## SiH<sub>3</sub>SiH<sub>2</sub> on Ir(211) with 1.6 hfac nm⁻² preadsorbed, 1.82 nm² cell, hfac: hexafluoroacetylacetonate
r2SCAN+rVV10//rev-vdW-DF2 results
remark: the same calculation in rev-vdW-DF2 missed its lab check on clean surfaces; a bond is so stretched that an adsorbate may be little more than its pieces
formation energy ΔE<sub>f</sub> with respect to gaseous SiH<sub>4</sub> and H<sub>2</sub>: -2.51 eV

## interstitial-type O defect near the boundary of non-crystalline Hf<sub>0.5</sub>Zr<sub>0.5</sub>O<sub>2</sub> on non-crystalline SiO<sub>2</sub>, 4.0 Å into the amorphous Hf0.5Zr0.5O2 from interface 1, bonded to 3 Hf + 1 O at charge +2, bonded to 1 Hf + 1 Si at charge -2, Fermi level at the VBM of amorphous Hf0.5Zr0.5O2, against O2 molecules
HSE results
remark: one site in one model; includes a wider rearrangement of the stack; not converged with the cell's size; its depth differs with its charge; not checked against measurements
ΔH<sub>f</sub> (q = -1): 3.11 eV
ΔH<sub>f</sub> (q = -2): 4.06 eV

## O vacancy capturing one H in amorphous Sn-Zn-O (Sn:Zn = 1:1), mean over sites, Fermi level at the conduction band minimum, against ½O2 and ½H2
r²SCAN results
remark: a learned potential made the glass; not checked against measurements; some of its traps are shallow in r2SCAN, and may ionise in a larger cell
charged-state formation energy (q = -1): 4.39 eV

## Al(N(CH3)2) adsorbed on Al/Cu-terminated θ-CuAl2(101)
RPBE//rev-vdW-DF2 results
remark: the same calculation in rev-vdW-DF2 missed its lab check
formation energy relative to Al(s), CH<sub>4</sub>(g), NH<sub>3</sub>(g) and H<sub>2</sub>(g): 1.88 eV

## cyclo[C(CH<sub>2</sub>CH<sub>3</sub>)(SiI<sub>2</sub>)CHCHCHCH](ads) on CoSi<sub>2</sub>(110), Co/Si-terminated
RPBE//rev-vdW-DF2 results
remark: the same calculation in rev-vdW-DF2 missed its lab check; some starts fell apart, so it may be short-lived
formation energy referenced to gas-phase CH<sub>4</sub>, SiH<sub>4</sub>, HI and H<sub>2</sub>: 6.80 eV

## O-vacancy defect in an a-In-Hf-O film composition of In:Hf = 5:1 (atomic), mean over sites, Fermi level at the conduction band minimum, against ½O2
HSE06 (relaxed in HSE06) results
remark: a learned potential made the glass; not checked against measurements
charged-state formation energy (q = +2): 2.65 eV

## AlH(CH<sub>3</sub>)/IrAl(110) adsorption system (Al/Ir-terminated, 3.9 Al/nm² preadsorbed), 1.02 nm² cell
RPBE//rev-vdW-DF2 results
remark: the same calculation in rev-vdW-DF2 missed its lab check on clean surfaces; an adsorbed state may be short-lived
energy of formation from Al(s) and CH<sub>4</sub>(g): -0.27 eV

## Ga_Si substitutional defect near the SiO<sub>2</sub>/Al<sub>0.25</sub>Ga<sub>0.75</sub>N interface, polar-face model, 5.8 Å into the amorphous SiO2 from interface 2, the N face, (000-1), of Al0.25Ga0.75N against SiO2, at a site bonded to 4 O, Fermi level at the VBM of Al0.25Ga0.75N, against α-Ga and Si
HISS results
remark: one site in one model; a hybrid's energy for a metal is a doubtful reference; not checked against measurements
ΔH<sub>f</sub> (q = 0): 5.79 eV
ΔH<sub>f</sub> (q = -1): 6.91 eV

## chlorine substituting for oxygen in amorphous indium gallium zinc oxide (In:Ga:Zn = 3:2:1), at an O site originally bonded to Ga at 1.86 Å, Ga at 1.95 Å, In at 2.15 Å, Fermi level at the conduction band minimum, against ½Cl2 and ½O2
HSE06 (relaxed in HSE06) results
remark: a learned potential made the glass; not checked against measurements; one site in one model; includes a lasting rearrangement of the glass
charged-state formation energy (q = +1): 1.03 eV

## Ta(CH<sub>2</sub>)(CH<sub>3</sub>)(ads) on nitrogen-terminated ε-TaN(10-11)
r2SCAN+rVV10//rev-vdW-DF2 results
remark: the same calculation in rev-vdW-DF2 missed its lab check; some starts fell apart, so it may be short-lived
E<sub>f</sub> [reference phases: Ta(s), CH<sub>4</sub>(g), H<sub>2</sub>(g)]: 0.66 eV

## atomic H adsorbed on Si-terminated Mo3Si(110) precovered with 8.9 Cl per nm², 1.35 nm² cell
RPBE//rev-vdW-DF2 results
remark: the same calculation in rev-vdW-DF2 missed its lab check on clean surfaces
formation energy referenced to gas-phase H<sub>2</sub>: -0.11 eV
adsorption energy relative to that on the clean surface (positive = destabilized): -0.18 eV

## HCO adsorbed on Ru(0001) precovered with 4.9 C2H5 per nm², 1.02 nm² cell
r2SCAN+rVV10//rev-vdW-DF2 results
remark: the same calculation in rev-vdW-DF2 missed its lab check on clean surfaces; the layer has a lower arrangement that the search missed; the search may have missed a lower arrangement of the layer
formation energy relative to CH<sub>4</sub>(g), H<sub>2</sub>O(g) and H<sub>2</sub>(g): 1.29 eV